formula, space group, system, method, remark, result
A15 Ti3Ir, Pm-3n, -, r²SCAN, without LO-TO splitting, ω_max(Γ) 323 cm⁻¹
Cd₂SSe, No. 115, [100]–[001] shear strain: +2.4%, PBE0@PBE, -, theoretical smallest valence-to-conduction band gap at the same k-point 2.340 eV
Au3Al2GaS6, Cm, -, PET-OMat-S (machine-learned potential), -, lowest zone-centre optic mode frequency (negative when imaginary) 28.14 cm⁻¹
rock salt SSn, -, +1% (001) biaxial strain, PBEsol, -, elastic strain energy 1.996 meV atom⁻¹; average in-plane stress (σ_xx + σ_yy)/2 (tensile > 0) 1.577 GPa